* ScBi2FeO6 in R3: GGA-PBEsol (remark: not the ground state) hole effective mass (harmonic mean over directions) 2.911 m0, Hill-averaged shear modulus GH 43.07 GPa, E_VRH 114.3 GPa, elastic constant C11 216.5 GPa, elastic constant C12 123.7 GPa, elastic constant C13 58.00 GPa
* MnHfO2Br2 in Pmm2: rev-vdW-DF2 lattice parameter along the a axis 3.571 Å, b lattice parameter 3.966 Å, c 8.595 Å, volumetric mass density 5.801 g/cm³, nearest-neighbor distance averaged over all atoms 2.256 Å, shortest Mn–neighbor distance in the first coordination shell 2.181 Å
* Ba2TiSiO6 in Fm-3m: WC (remark: doubtful) electron band mass 1.26 m0
* A15 Cr3Ir: GGA-PBEsol (remark: doubtful) mean density of states in a window of roughly ±0.2 eV centred on EF 1.523 states/eV per atom